| Formula | Space group | Case | Method | Remark | Result |
|---|---|---|---|---|---|
| OsO3 | Pm-3m, #221 | - | DFT (r2SCAN) | doubtful: two programs disagree under PBEsol | mean nearest-neighbour (NN) spacing 1.874 Å; Os-site bond length averaged over the 6 nearest neighbours 1.874 Å |
| InAlSb2 | R3m | +1.5% biaxial strain in the (0001) plane, other dimensions held | DFT-PBEsol | - | mean nearest-neighbour (NN) spacing 2.729 Å; minimum distance from In to its nearest neighbors 2.811 Å; longest center-to-vertex distance in the In coordination polyhedron 2.839 Å |
| Mg2InVO6 | Cc | +3% biaxial strain in the (001) plane, other dimensions held | DFT (r2SCAN) | - | mean nearest-neighbour (NN) spacing 1.920 Å; minimum distance from O to its nearest neighbors 1.708 Å; longest center-to-vertex distance in the O coordination polyhedron 2.149 Å |
| KO3Cl | Pnma, #62 | [001], [100] shear strain component = +4.5% | DFT (r2SCAN) | - | mean nearest-neighbour (NN) spacing 1.749 Å; minimum distance from Cl to its nearest neighbors 1.488 Å; longest center-to-vertex distance in the Cl coordination polyhedron 1.490 Å |
| Pd2Au7Sn3 | P3m1, #156 | at the lattice parameters of Pd2Co7Sn3 | DFT-PBEsol | - | mean nearest-neighbour (NN) spacing 2.553 Å; Au-site bond distance averaged over the first neighbor shell 2.691 Å |
| TiO2 | Cc, #9 | at the lattice parameters of GeO2 | DFT-PBE | - | mean nearest-neighbour (NN) spacing 1.811 Å; Ti-site bond length averaged over the 4 nearest neighbours 1.814 Å |
| Hf2PtNiSi2 | P21/m, #11 | at the lattice parameters of Ti2PtNiSi2 | DFT-PBEsol | - | mean nearest-neighbour (NN) spacing 2.401 Å; Hf-site bond distance averaged over the first neighbor shell 2.829 Å |
| ordered Sb2Se1.5Te1.5 | - | nanosheet, -1.5% in-plane biaxial strain | DFT-PBE | - | mean nearest-neighbour (NN) spacing 2.880 Å; vertical distance between the top and bottom atoms 7.716 Å; minimum distance from Te to its nearest neighbors 2.982 Å; longest center-to-vertex distance in the Te coordination polyhedron 3.141 Å |
| ordered Sb2Te0.5Se0.5 | P-3m1, #164 | +2.25% axial strain along [0001] at fixed cross-section | DFT-PBEsol | - | mean nearest-neighbour (NN) spacing 2.936 Å; minimum distance from Se to its nearest neighbors 2.918 Å; longest center-to-vertex distance in the Se coordination polyhedron 3.200 Å |
| LaYCu2Sb4 | P4mm, #99 | (110) biaxial strain, ε_∥ = +2.4%, ε_⊥ = 0 | DFT-PBEsol | - | mean nearest-neighbour (NN) spacing 2.888 Å; minimum distance from Cu to its nearest neighbors 2.660 Å; longest center-to-vertex distance in the Cu coordination polyhedron 2.661 Å |
| InAs | C2/m, #12 | at the lattice parameters of InSb | DFT-PBE | - | mean nearest-neighbour (NN) spacing 3.292 Å; As-site bond length averaged over the 14 nearest neighbours 3.530 Å |
| Ba2SrHf3O9 | Cmmm | on the lattice of Ba2SrTi3O9 | DFT-PBE | - | mean nearest-neighbour (NN) spacing 2.154 Å; Hf-site bond length averaged over the 6 nearest neighbours 1.996 Å |
| SnReS2Se2 | - | nanosheet | DFT-PBE | - | mean nearest-neighbour (NN) spacing 2.478 Å; vertical distance between the top and bottom atoms 3.177 Å; lattice parameter a 3.398 Å; b 6.445 Å; Re-site bond length averaged over the 6 nearest neighbours 2.485 Å |
| WPtTe4 | P-3m1, #164 | at the lattice parameters of CrPtTe4 | DFT-PBEsol | - | mean nearest-neighbour (NN) spacing 2.715 Å; W-site bond length averaged over the 6 nearest neighbours 2.767 Å |
| ScBi2FeO6 | R3, #146 | [11-20], [0001] shear strain component = +2.25% | DFT-PBEsol | not the ground state | mean nearest-neighbour (NN) spacing 2.051 Å; minimum distance from Bi to its nearest neighbors 2.266 Å; longest center-to-vertex distance in the Bi coordination polyhedron 2.524 Å |
| ordered MoS0.5Se1.5 | P-6m2, #187 | (0001) biaxial strain, ε_∥ = +1.5%, ε_⊥ = 0 | PBE+D3(BJ) | - | mean nearest-neighbour (NN) spacing 2.498 Å; minimum distance from Se to its nearest neighbors 2.531 Å; longest center-to-vertex distance in the Se coordination polyhedron 2.539 Å |
| FeCo3Ni | Cm, #8 | (001) biaxial strain, ε_∥ = -2.25%, ε_⊥ = 0 | DFT-PBEsol | - | mean nearest-neighbour (NN) spacing 2.397 Å; minimum distance from Co to its nearest neighbors 2.395 Å; longest center-to-vertex distance in the Co coordination polyhedron 2.471 Å |
| Ni4AuCuSn2 | R-3m, #166 | (10-10) biaxial strain, ε_∥ = -3.6%, ε_⊥ = 0 | DFT-PBE | - | mean nearest-neighbour (NN) spacing 2.497 Å; minimum distance from Au to its nearest neighbors 2.602 Å; longest center-to-vertex distance in the Au coordination polyhedron 3.037 Å |
| InGaS2 | - | sheet | DFT-PBE | - | mean nearest-neighbour (NN) spacing 2.463 Å; vertical distance between the top and bottom atoms 4.947 Å; lattice parameter a 3.768 Å; S-site bond length averaged over the 3 nearest neighbours 2.463 Å |
| MgBi2Se4 | - | sheet | DFT-PBEsol | - | mean nearest-neighbour (NN) spacing 2.764 Å; vertical distance between the top and bottom atoms 10.31 Å; lattice parameter a 4.403 Å; Bi-site bond length averaged over the 4 nearest neighbours 2.794 Å |
| ordered MoS0.5SeTe0.5 | P3m1, #156 | [11-20], [0001] shear strain component = +2.25% | PBE+D3(BJ) | - | mean nearest-neighbour (NN) spacing 2.520 Å; minimum distance from Te to its nearest neighbors 2.696 Å; longest center-to-vertex distance in the Te coordination polyhedron 2.700 Å |
| GeSi2N4 | P21/m, #11 | [010], [100] shear strain component = +4.5% | DFT-PBE | - | mean nearest-neighbour (NN) spacing 1.756 Å; minimum distance from Ge to its nearest neighbors 1.829 Å; longest center-to-vertex distance in the Ge coordination polyhedron 1.865 Å |
| cubic Sb2O3 | - | - | r2SCAN+D3(BJ) | doubtful | mean nearest-neighbour (NN) spacing 1.987 Å |
| Mg6CdO7 | R-3m, #166 | at the lattice parameters of Mg6ZnO7 | DFT-PBEsol | - | mean nearest-neighbour (NN) spacing 2.095 Å; Cd-site bond length averaged over the 6 nearest neighbours 2.280 Å |